Simulation summary

We ran r²SCAN on NiAl (nickel monoaluminide) (space group Pm$\bar{3}$m, No. 221) ((110)[001] shear at a constant hydrostatic pressure of 4 GPa, other stress components relaxed, stress and strain relative to the hydrostatic state) and found that its length of the most stretched Ni–Al bond at 0% shear strain is 2.460 Å, its length of the most stretched Ni–Al bond at 1.4% shear strain is 2.476 Å, its length of the most stretched Ni–Al bond at 3.5% shear strain is 2.503 Å, its length of the most stretched Ni–Al bond at 7% shear strain is 2.552 Å, its length of the most stretched Ni–Al bond at 10.5% shear strain is 2.605 Å and its length of the most stretched Ni–Al bond at 14% shear strain is 2.662 Å.